formula	system	functional	remark	¹⁷O quadrupolar coupling constant C_Q [MHz]
low-density non-crystalline InGaZnO$_{4}$ (mass density 4.75 g/cm³)	O atom (bonded to 2 In and 2 Ga; 2.95 Å from the defect) at an O vacancy holding one H (charge +1; as H on metal; the missing O was bonded to 3 In; nearest metals In at 1.9 Å, In at 2.1 Å, In at 2.1 Å, Zn at 3.2 Å and Zn at 3.4 Å)	LAK on r2SCAN geometries	such values missed their lab check; a learned potential made the glass	1.84